DFT results

Sc6Zn2CO in Fm-3m / AM05 (remark: doubtful: the cell and its end members may not have kept one structure) / enthalpy of mixing ΔH_mix from the Pm-3m end members Sc3ZnO and Sc3ZnC: -32.95 meV/atom